Computed values

Crystal; Space group; Case; Theory; V/N [A^3/atom]
tetragonal ZrHfPb₂O₆; P4mm; superlattice with a 1 + 1 repeat; SevenNet-l3i5+D3(BJ) (machine-learned potential); 14.6